DFT results

RPBE run on (101)-oriented PtSnSb surface (P2/m) finished: ΔE_H (RPBE) = -0.18 eV
RPBE run on (010)-oriented NbGa2 surface (Cmcm) finished: ΔE_H (RPBE) = -0.12 eV, ΔE_N (RPBE) = -0.72 eV, hydrogen adsorption energy minus nitrogen adsorption energy calculated with the RPBE functional = 0.60 eV
RPBE run on (112)-oriented AcPt2Si2 surface (P4/nmm) finished: ΔE_H (RPBE) = -0.39 eV
RPBE run on Ni2FeSe4 (C2/m), (31-1) surface finished: ΔE_H (RPBE) = 0.24 eV
RPBE run on (121)-oriented Zr3Cu4Si4 surface (Immm) finished: ΔE_H (RPBE) = -0.32 eV
RPBE run on (100)-oriented Rh3PbGe2 surface (P21/c) finished: ΔE_H (RPBE) = -0.12 eV, ΔE_ads(CH3) at the RPBE level = 1.19 eV, difference in adsorption energy (H minus CH3) calculated with the RPBE functional = -1.30 eV
RPBE run on (101)-oriented MgNiCu surface (Imma) finished: ΔE_H (RPBE) = -0.57 eV
RPBE run on (001)-oriented NiSbAs surface (Pbca) finished: ΔE_H (RPBE) = 0.41 eV